Simulation summary

| compound | symmetry | case | theory | result | experiment |
|---|---|---|---|---|---|
| delafossite AgInO2 | R-3m | - | r2SCAN, of the electrons alone, at long wavelengths | n_max − n_min 0.073; index of refraction (n) 2.254 | - |
| BaW6O12 | R-3 | temperature: 300, grain: 50 | Boltzmann equation in r2SCAN | κl,avg (300 K, phonon BTE, r2SCAN) 4.34 W/(m K); lattice thermal conductivity along the least conductive direction at room temperature (BTE, r2SCAN) 3.76 W/(m K); max/min LTC anisotropy at room temperature (DFT-r2SCAN + BTE) 1.46; average relative linewidth ⟨Γ/ω⟩ at room temperature from the r2SCAN phonon Boltzmann equation 1.27 %; relative coherence contribution to the lattice thermal conductivity at room temperature (BTE, r2SCAN) 4.13 %; r2SCAN orientationally averaged lattice thermal conductivity κ_lat for 50 nm grains at room temperature 2.2 W/(m K) | - |
| MgHf2ZrN4 | I4/mmm | spin-orbit: if heavy | the Boltzmann equation for a metal (on r2SCAN's electron-phonon coupling, with PBEsol's spin-orbit correction) | ρph(300 K) from r2SCAN with any SOC correction 19.84 μΩ cm; intrinsic (phonon-limited) resistivity along the easy transport direction at room temperature 16.38 μΩ cm; resistivity anisotropy ρ_max/ρ_min 2.10; electron MFP at room temperature (r²SCAN, incl. SOC correction if any) 6.7 nm; r2SCAN Drude scattering time τ of electrons at room temperature, including any SOC correction 7.0 fs; line resistivity at 8 nm linewidth and 300 K (square cross-section, r2SCAN with any spin-orbit coupling correction) 24.5 μΩ cm | - |
| ScPtP | F-43m | - | r2SCAN+rVV10 | magnetization M 0.00 μB per atom | - |
| Li2BeSiS4 | P-42c | - | r²SCAN | volume 17.6 A^3/atom | - |
| LuHfB4 | P6/mmm | (0001) surface | r²SCAN | E_surf 3.26 J/m^2 | - |
| Cu3Ge2Si3P6 | I-43m | (110) facet | r²SCAN | E_surf 1.03 J/m^2 | - |
| Tl3AsS3 | P2_13 | - | r2SCAN+rVV10 | density ρ 6.93 g/cc; formation energy with respect to competing phases -25 meV per atom; cohesive energy per atom 3.16 eV per atom | Tl3AsS3 (ellisite, R3m): density 7.04 g/cm³ (X-ray density, X-ray diffraction) |